DFT results

crystal  symmetry  case  theory  remark  result
Ga$_{2}$AlAsSb$_{2}$  Pm, monoclinic  -  BEEF-vdW  -  calculated gap between filled and empty levels 0.021 eV
barium zinc oxysulfide  Pca2$_{1}$, orthorhombic  neutral point defect $\mathrm{V_{Ba}}$, supercell size: 32 atoms  HSE06  doubtful  calculated gap between filled and empty levels 0.401 eV
Na$_{2}$CdPbO$_{4}$  P2/m, monoclinic  point defect $\mathrm{Al_{Pb}}$, 1-in-4 replacement  HSE06  -  calculated gap between filled and empty levels 0.301 eV; net spin moment of the cell 1 μB; largest spin moment on one atom 0.296 μB
ordered Ga$_{0.5}$Al$_{0.5}$As$_{0.75}$Sb$_{0.25}$  P3m1, trigonal  neutral point defect $\mathrm{As_{Al}}$ (site 1 of 2), supercell size: 32 atoms  HSE06  -  calculated gap between filled and empty levels 0.060 eV
ordered Ga$_{0.5}$Al$_{2.5}$N$_{2}$P  P3m1, trigonal  neutral point defect $\mathrm{V_{N}}$ (site 1 of 4), supercell size: 36 atoms  HSE06  -  calculated gap between filled and empty levels 0.000 eV; largest spin moment on one atom 0.051 μB
In$_{6}$Ga$_{12}$As$_{17}$Te  R3m, rhombohedral  -  PBEsol  -  calculated gap between filled and empty levels 0.000 eV
cubic perovskite strontium metasilicate  -  point defect $\mathrm{Mo_{Si}}$, 1-in-8 replacement  r²SCAN+D3(BJ)-ATM  doubtful: the run may have ended in a false, metastable or unconverged electronic or spin state  calculated gap between filled and empty levels 0.000 eV
In6NPAs4  C2  Cd substituting for In (site 3 of 3), 1 in 24  HSE06  -  calculated gap between filled and empty levels 0.000 eV
Cu$_{2}$SiS$_{3}$  Cmc2$_{1}$, orthorhombic  point defect $\mathrm{Pd_{Cu}}$, 1-in-12 replacement  PBEsol  -  calculated gap between filled and empty levels 0.000 eV
Ga$_{6}$AlN$_{3}$P$_{4}$  R3m, rhombohedral  neutral point defect $\mathrm{Al_{Ga}}$ (site 2 of 6), supercell size: 42 atoms  HSEsol  -  calculated gap between filled and empty levels 0.000 eV
Sn2Ge7Si7  Pm  Sb substituting for Sn (next to 3 Ge and 1 Si), 1 in 4  HSE06  -  calculated gap between filled and empty levels 0.000 eV
delafossite CuGaO2  R-3m  Re substituting for Ga, 25% Re  PBEsol  doubtful: the moment doesn't fit the electron count, so bands are partly filled on this k-mesh  calculated gap between filled and empty levels 0.000 eV